First-principles data

compound, space group, method, maximum longitudinal piezoelectric modulus e [C/m2], largest longitudinal piezoelectric modulus d [pC/N], highest piezoelectric d constant for shear deformation [pC/N], magnitude of the hydrostatic piezoelectric coefficient dh [pC/N], maximum g33 over all directions [mV m/N], max. thickness-mode k² [%]
Ag2HgSnS4, Pmn2_1, r²SCAN+rVV10 and r²SCAN, 0.61, 15.1, 32.5, 1.1, 119, 3.2